Calculated properties

manganese (Mn) (Fm-3m) by DFT-PBE (remark: doubtful) -> N(E) within ~0.2 eV of EF 1.514 states/eV per atom, average Fermi velocity 3.940 10⁵ m/s
tetrapalladium sulfide (Pd4S) (P-42_1c), (100) facet, thickness t = 7.7 Å by DFT-PBE -> N(E) within ~0.2 eV of EF 0.627 states/eV per atom
molybdenum (Mo), (001) facet, thickness t = 9.5 Å by DFT (LDA) -> N(E) within ~0.2 eV of EF 0.956 states/eV per atom
TiNiSi2 (Pmmn), (001) surface, 14.5 Å film by RPBE -> N(E) within ~0.2 eV of EF 0.619 states/eV per atom
rhombohedral Sb (R-3m), (11-20) surface, 4.4 Å film by DFT-r2SCAN -> N(E) within ~0.2 eV of EF 0.285 states/eV per atom
PtNiZn2, (110)-oriented slab, ~9 Å slab cut parallel to {101} of the tetragonal parent structure, with Pd occupying the outermost Ni sites by RPBE (remark: doubtful) -> N(E) within ~0.2 eV of EF 0.322 states/eV per atom
LiMg2Ag (Fm-3m), (110) facet, thickness t = 9.4 Å by DFT-PBE -> N(E) within ~0.2 eV of EF 0.438 states/eV per atom
ZrTe2 (P-3m1), sheet, 3 layers by PBE+D3(BJ) -> N(E) within ~0.2 eV of EF 0.326 states/eV per atom
aluminum (Al), (311)-oriented slab, around 11 angstroms thick, outermost aluminum swapped out for indium by MS2 (remark: doubtful) -> N(E) within ~0.2 eV of EF 0.342 states/eV per atom
NiAl4 (R-3m), (10-11) facet, thickness t = 9.8 Å by DFT-PBE -> N(E) within ~0.2 eV of EF 0.457 states/eV per atom
CoAg (P-6m2), (11-20) facet, thickness t = 6.7 Å by DFT (LDA) -> N(E) within ~0.2 eV of EF 1.163 states/eV per atom, spin polarization around the Fermi energy -77.96 %, maximum local spin moment 1.756 Bohr magnetons
LiIr (P-6m2), (11-20) facet, thickness t = 5.3 Å by DFT (LDA) -> N(E) within ~0.2 eV of EF 0.746 states/eV per atom
silver (Ag), (111) facet, thickness t = 12.0 Å by DFT (LDA) -> N(E) within ~0.2 eV of EF 0.291 states/eV per atom
B2 W0.5Mo0.5 by DFT-PBEsol -> N(E) within ~0.2 eV of EF 0.521 states/eV per atom, average Fermi velocity 6.406 10⁵ m/s
ScGa3C3 (P-6m2), (11-20) facet, thickness t = 3.4 Å by DFT (LDA) -> N(E) within ~0.2 eV of EF 0.474 states/eV per atom
ordered W0.5Mo0.5Si2, (100)-oriented slab, ~9 Å slab cut parallel to {110} of the tetragonal parent structure, with Ta occupying the outermost Mo sites by vdW-DF-cx -> N(E) within ~0.2 eV of EF 0.531 states/eV per atom
BaSrRh4Ge4 (C2/m) by DFT-r2SCAN -> N(E) within ~0.2 eV of EF 0.248 states/eV per atom
W3Ge2Si4 (Fmm2) by DFT-PBE -> N(E) within ~0.2 eV of EF 0.134 states/eV per atom
Ti6CN5 (C2/m), (100) facet, thickness t = 9.0 Å by DFT-PBEsol -> N(E) within ~0.2 eV of EF 0.410 states/eV per atom
FeCoNi (Imm2), (010) facet, thickness t = 7.0 Å by DFT-PBE -> N(E) within ~0.2 eV of EF 1.176 states/eV per atom, spin polarization around the Fermi energy -71.13 %, maximum local spin moment 2.832 Bohr magnetons
CrB-type VB (Cmcm) by DFT-PBE -> N(E) within ~0.2 eV of EF 0.312 states/eV per atom, average Fermi velocity 3.809 10⁵ m/s
Ti2SiGe (Pmn21) by DFT (LDA) -> N(E) within ~0.2 eV of EF 0.323 states/eV per atom
CoNiGeSi3, (11-20)-oriented slab, around 8 angstroms thick, outermost cobalt swapped out for platinum by DFT-PBE -> N(E) within ~0.2 eV of EF 0.195 states/eV per atom
C14 TaCo2 (P63/mmc), (10-10) surface, 12.4 Å film by DFT-PBE -> N(E) within ~0.2 eV of EF 1.416 states/eV per atom, spin polarization around the Fermi energy -1.48 %, maximum local spin moment 0.814 Bohr magnetons